Simulation summary

Task: estimate the r2SCAN meta-GGA result for orthorhombic Ga9Pt2Ba3 in Immm, No. 71.
Answer: barium 5d density of states at the Fermi energy per eV per barium atom 0.49, platinum 5d density of states at the Fermi energy per eV per platinum atom 0.25, gallium 4s density of states at the Fermi energy per eV per gallium atom 0.037 and gallium 4p density of states at the Fermi energy per eV per gallium atom 0.30

Task: estimate the r2SCAN meta-GGA result for tetragonal VNb7 in I4/mmm, No. 139.
Answer: niobium 4d density of states at the Fermi energy per eV per niobium atom 1.06 and vanadium 3d density of states at the Fermi energy per eV per vanadium atom 1.14

Task: estimate the r²SCAN+U+rVV10 result for triclinic Ti2RbCl8 in P-1, No. 2.
Answer: titanium 3d density of states at the Fermi energy per eV per titanium atom 3.85 and chlorine 3p density of states at the Fermi energy per eV per chlorine atom 0.29

Q: What does r2SCAN meta-GGA give for MgHfZnGa in Pmmm?
A: The hafnium 5d density of states at the Fermi energy per eV per hafnium atom is 0.85, the zinc 3d density of states at the Fermi energy per eV per zinc atom is 0.010, the gallium 4s density of states at the Fermi energy per eV per gallium atom is 0.005 and the gallium 4p density of states at the Fermi energy per eV per gallium atom is 0.14.

Task: estimate the r2SCAN meta-GGA result for monoclinic Zn3CuSc in P21/m, No. 11.
Answer: scandium 3d density of states at the Fermi energy per eV per scandium atom 0.97, copper 3d density of states at the Fermi energy per eV per copper atom 0.081 and zinc 3d density of states at the Fermi energy per eV per zinc atom 0.009

Q: What does r2SCAN meta-GGA give for tetragonal Sr5Si3F in I4/mcm, No. 140?
A: The strontium 4d density of states at the Fermi energy per eV per strontium atom is 0.29, the silicon 3p density of states at the Fermi energy per eV per silicon atom is 0.75 and the fluorine 2p density of states at the Fermi energy per eV per fluorine atom is 0.009.

Task: estimate the r2SCAN meta-GGA result for Y3ScIr8 in R3m.
Answer: yttrium 4d density of states at the Fermi energy per eV per yttrium atom 0.41, scandium 3d density of states at the Fermi energy per eV per scandium atom 0.49 and iridium 5d density of states at the Fermi energy per eV per iridium atom 0.52

Task: estimate the r2SCAN meta-GGA result for hexagonal Ga5IrSc3 in P-62m, No. 189.
Answer: scandium 3d density of states at the Fermi energy per eV per scandium atom 0.40, iridium 5d density of states at the Fermi energy per eV per iridium atom 0.22, gallium 4s density of states at the Fermi energy per eV per gallium atom 0.017 and gallium 4p density of states at the Fermi energy per eV per gallium atom 0.19

Q: What does r²SCAN+rVV10 give for monoclinic La3PTe2 in C2/m, No. 12?
A: The lanthanum 5d density of states at the Fermi energy per eV per lanthanum atom is 0.73, the lanthanum 4f density of states at the Fermi energy per eV per lanthanum atom is 0.11, the phosphorus 3p density of states at the Fermi energy per eV per phosphorus atom is 0.047, the tellurium 5s density of states at the Fermi energy per eV per tellurium atom is 0.003 and the tellurium 5p density of states at the Fermi energy per eV per tellurium atom is 0.066.

Q: What does r2SCAN meta-GGA give for orthorhombic SnCo2YC in Cmcm, No. 63?
A: The yttrium 4d density of states at the Fermi energy per eV per yttrium atom is 0.32, the cobalt 3d density of states at the Fermi energy per eV per cobalt atom is 0.68, the tin 5s density of states at the Fermi energy per eV per tin atom is 0.018, the tin 5p density of states at the Fermi energy per eV per tin atom is 0.18 and the carbon 2p density of states at the Fermi energy per eV per carbon atom is 0.24.

Task: estimate the r2SCAN meta-GGA result for MnRhGe in P-62m.
Answer: manganese 3d density of states at the Fermi energy per eV per manganese atom 0.21, rhodium 4d density of states at the Fermi energy per eV per rhodium atom 0.32, germanium 4s density of states at the Fermi energy per eV per germanium atom 0.031 and germanium 4p density of states at the Fermi energy per eV per germanium atom 0.18

Task: estimate the r2SCAN meta-GGA result for Cu6GaSn in Pmm2.
Answer: copper 3d density of states at the Fermi energy per eV per copper atom 0.10, gallium 4s density of states at the Fermi energy per eV per gallium atom 0.084, gallium 4p density of states at the Fermi energy per eV per gallium atom 0.44, tin 5s density of states at the Fermi energy per eV per tin atom 0.082 and tin 5p density of states at the Fermi energy per eV per tin atom 0.43

Q: What does r2SCAN meta-GGA give for tetragonal AlHf8 in I4/mmm, No. 139?
A: The hafnium 5d density of states at the Fermi energy per eV per hafnium atom is 0.79 and the aluminum 3p density of states at the Fermi energy per eV per aluminum atom is 0.24.

Task: estimate the r2SCAN meta-GGA result for rhombohedral Zn2IrMg4 in R-3m, No. 166.
Answer: iridium 5d density of states at the Fermi energy per eV per iridium atom 0.33 and zinc 3d density of states at the Fermi energy per eV per zinc atom 0.003

Q: What does r2SCAN meta-GGA give for Y4SeS3 in P63/mmc?
A: The yttrium 4d density of states at the Fermi energy per eV per yttrium atom is 0.62, the selenium 4p density of states at the Fermi energy per eV per selenium atom is 0.049 and the sulfur 3p density of states at the Fermi energy per eV per sulfur atom is 0.050.

Q: What does r2SCAN meta-GGA give for Sc8IrIn3 in P63mc?
A: The scandium 3d density of states at the Fermi energy per eV per scandium atom is 0.24, the iridium 5d density of states at the Fermi energy per eV per iridium atom is 0.044, the indium 5s density of states at the Fermi energy per eV per indium atom is 0.005 and the indium 5p density of states at the Fermi energy per eV per indium atom is 0.062.

Task: estimate the r2SCAN meta-GGA result for monoclinic Ag2NiLa8 in C2/m, No. 12.
Answer: lanthanum 5d density of states at the Fermi energy per eV per lanthanum atom 0.86, lanthanum 4f density of states at the Fermi energy per eV per lanthanum atom 0.10, nickel 3d density of states at the Fermi energy per eV per nickel atom 0.48 and silver 4d density of states at the Fermi energy per eV per silver atom 0.043

Q: What does r2SCAN meta-GGA give for orthorhombic In2ScS4 in Imma, No. 74?
A: The scandium 3d density of states at the Fermi energy per eV per scandium atom is 0.89, the indium 5s density of states at the Fermi energy per eV per indium atom is 0.46, the indium 5p density of states at the Fermi energy per eV per indium atom is 0.094 and the sulfur 3p density of states at the Fermi energy per eV per sulfur atom is 0.13.

Q: What does r2SCAN meta-GGA give for monoclinic GaZn3Ba3 in C2/m, No. 12?
A: The barium 5d density of states at the Fermi energy per eV per barium atom is 0.88, the zinc 3d density of states at the Fermi energy per eV per zinc atom is 0.008, the gallium 4s density of states at the Fermi energy per eV per gallium atom is 0.025 and the gallium 4p density of states at the Fermi energy per eV per gallium atom is 0.72.

Q: What does r2SCAN meta-GGA give for tetragonal Pt3IrBa2Sb4 in P-4m2, No. 115?
A: The barium 5d density of states at the Fermi energy per eV per barium atom is 0.48, the iridium 5d density of states at the Fermi energy per eV per iridium atom is 1.10, the platinum 5d density of states at the Fermi energy per eV per platinum atom is 0.36, the antimony 5s density of states at the Fermi energy per eV per antimony atom is 0.073 and the antimony 5p density of states at the Fermi energy per eV per antimony atom is 0.44.

Q: What does r2SCAN meta-GGA give for Y5ZnAl4 in P4/mmm?
A: The yttrium 4d density of states at the Fermi energy per eV per yttrium atom is 0.56, the zinc 3d density of states at the Fermi energy per eV per zinc atom is 0.015 and the aluminum 3p density of states at the Fermi energy per eV per aluminum atom is 0.16.

Task: estimate the r²SCAN+U result for trigonal PuCm2O6 in P-3m1, No. 164.
Answer: plutonium 6d density of states at the Fermi energy per eV per plutonium atom 0.013, plutonium 5f density of states at the Fermi energy per eV per plutonium atom 0.10, Fermi-level density of states projected onto Cm 6d orbitals (eV⁻¹ per Cm atom) 0.020, Fermi-level density of states projected onto Cm 5f orbitals (eV⁻¹ per Cm atom) 0.70 and oxygen 2p density of states at the Fermi energy per eV per oxygen atom 0.17

Task: estimate the r2SCAN meta-GGA result for tetragonal Bi4Pd15Zr in P4/mmm, No. 123.
Answer: zirconium 4d density of states at the Fermi energy per eV per zirconium atom 0.56, palladium 4d density of states at the Fermi energy per eV per palladium atom 0.56, bismuth 6s density of states at the Fermi energy per eV per bismuth atom 0.061 and bismuth 6p density of states at the Fermi energy per eV per bismuth atom 1.14

Task: estimate the r2SCAN meta-GGA result for Na2Pd3In in R-3m.
Answer: palladium 4d density of states at the Fermi energy per eV per palladium atom 0.31, indium 5s density of states at the Fermi energy per eV per indium atom 0.089 and indium 5p density of states at the Fermi energy per eV per indium atom 0.53